crystal	space group	case	theory	remark	surface formation energy [J m-2]
K₂SiC₂₃N(PF₆)F₆(010) surface	P1, No. 1	-	r2SCAN+rVV10	-	0.3
InMo₃F₁₂(101̄4) surface	R3̄, No. 148	-	r2SCAN	may be polar	1.0
ordered Ba₀.₂₅Sr₀.₇₅AgBi(011̄4) surface	P3̄m1, No. 164	-	r2SCAN+rVV10	-	0.8
ScAsS	Pnma	(001) surface	r2SCAN	may be polar	0.6